First-principles data

pristine Cu(111), surface Cu atom (bonded to 9 Cu, and to N of the adsorbate; 0.2 Å above the adsorbate-free surface's top heavy atom; one of 2 alike) beside the adsorbed product of the step Ta(NMe2)5 → Ta(NMe2)4* + NMe2*, adsorbate coverage of 1.14 per nm² by RPBE ΔSCF on r²SCAN+rVV10 geometries (remark: its lab check passed, but had no case like this; the product may have lower forms) => core-level Cu 2p3/2 binding energy (from the Fermi level, calibrated to one measured line) 932.45 eV, core-level Cu 2p3/2 binding-energy shift (relative to the substrate's own line) -0.36 eV